compound	space group	functional	result
Ba1 Ga1 In3	Cmcm, #63	r²SCAN	elastic stiffness C11 76.0 GPa; elastic stiffness C12 28.0 GPa; elastic stiffness C13 22.4 GPa; elastic stiffness C22 81.5 GPa; elastic stiffness C23 28.0 GPa; elastic stiffness C33 75.3 GPa
La3 Mg3 Ru2	C2/m, #12	r²SCAN	elastic stiffness C46 -2.7 GPa
C₁₄H₂₆CoO₆	P1̄, #2	r2SCAN+rVV10	elastic stiffness C11 29.8 GPa; elastic stiffness C12 9.5 GPa; elastic stiffness C13 8.6 GPa; elastic stiffness C22 17.7 GPa; elastic stiffness C23 9.9 GPa; elastic stiffness C33 16.8 GPa
Mg2 Pt2 Zn3	C2/m, #12	r²SCAN	elastic stiffness C44 86.9 GPa; elastic stiffness C55 54.1 GPa; elastic stiffness C66 69.2 GPa; elastic stiffness C15 -10.7 GPa; elastic stiffness C25 -15.0 GPa; elastic stiffness C35 25.9 GPa
Al1 Ba2 Bi1 S5	Pnma, #62	r2SCAN+rVV10	elastic stiffness C11 74.7 GPa; elastic stiffness C12 20.4 GPa; elastic stiffness C13 14.6 GPa; elastic stiffness C22 76.4 GPa; elastic stiffness C23 34.2 GPa; elastic stiffness C33 45.0 GPa
cupric nitrate	P1̄, #2	r2SCAN+rVV10	elastic stiffness C44 9.8 GPa; elastic stiffness C55 15.1 GPa; elastic stiffness C66 29.2 GPa; elastic stiffness C14 0.4 GPa; elastic stiffness C15 1.7 GPa; elastic stiffness C16 -1.3 GPa
Ca1 Ga1 La1 O4	Pnma, #62	r²SCAN	elastic stiffness C44 47.8 GPa; elastic stiffness C55 52.3 GPa; elastic stiffness C66 44.1 GPa
D0a Cu₃Al	-	r²SCAN	elastic stiffness C44 37.9 GPa; elastic stiffness C55 60.2 GPa; elastic stiffness C66 54.2 GPa
C7 Nb10	C2/m, #12	r²SCAN	elastic stiffness C46 19.6 GPa
Ca1 La4 P5	Immm, #71	r2SCAN+rVV10	elastic stiffness C11 115 GPa; elastic stiffness C12 34.0 GPa; elastic stiffness C13 64.4 GPa; elastic stiffness C22 146 GPa; elastic stiffness C23 35.9 GPa; elastic stiffness C33 110 GPa
Zn(HSeO₃)₂·2H₂O	P2₁/c, #14	r2SCAN+rVV10	elastic stiffness C46 -5.6 GPa
Ag4 Ba7 Pd1	Cm, #8	r²SCAN	elastic stiffness C44 5.8 GPa; elastic stiffness C55 5.2 GPa; elastic stiffness C66 12.9 GPa; elastic stiffness C15 -0.5 GPa; elastic stiffness C25 -0.3 GPa; elastic stiffness C35 1.9 GPa
Bi1 Sb2 Sc4 Te1	P2/m, #10	r2SCAN+rVV10	elastic stiffness C11 124 GPa; elastic stiffness C12 37.1 GPa; elastic stiffness C13 49.8 GPa; elastic stiffness C22 124 GPa; elastic stiffness C23 50.6 GPa; elastic stiffness C33 110 GPa
Bi2 Mo1 O6	Pbca, #61	r²SCAN	elastic stiffness C44 30.2 GPa; elastic stiffness C55 70.0 GPa; elastic stiffness C66 98.4 GPa
B6 Sc1 Ta4	Cmmm, #65	r²SCAN	elastic stiffness C11 573 GPa; elastic stiffness C12 110 GPa; elastic stiffness C13 160 GPa; elastic stiffness C22 586 GPa; elastic stiffness C23 141 GPa; elastic stiffness C33 500 GPa
Ca2 Cs3 H7	I4/mmm, #139	r²SCAN	elastic stiffness C11 42.1 GPa; elastic stiffness C12 9.7 GPa; elastic stiffness C13 8.0 GPa; elastic stiffness C33 36.4 GPa; elastic stiffness C44 8.7 GPa; elastic stiffness C66 18.0 GPa